formula & symmetry & theory & result \\
\hline
half-Heusler ZrPtPb & - & HSE06 & calculated lowest direct bandgap 2.053 eV \\
SrBe2P2 & I4/mmm & SOGGA11 & hole effective mass (harmonic mean over directions) 0.480 m_e; VRH shear modulus G 36.60 GPa; VRH Young's modulus 92.10 GPa; single-crystal elastic constant C11 154.9 GPa; single-crystal elastic constant C12 12.46 GPa \\